RhSi (#62), migration of the sulfur interstitial, via a kick-out step in which S replaces a lattice Si atom / DFT (r2SCAN) (remark: not checked against measurements) / migration barrier for diffusion along [010] (without zero-point energy) 1.37 eV / migration barrier for diffusion along [010] (with zero-point energy) 1.33 eV